With r2SCAN+rVV10, we obtain for Ti-terminated Ti2AlC(0001) covered by La(001) a work of separation of 2.57 J/m², a work of adhesion (at most twice the metal's surface energy) of 1.68 J/m², a contact angle of 0 degrees and a spacing of 2.74 Å.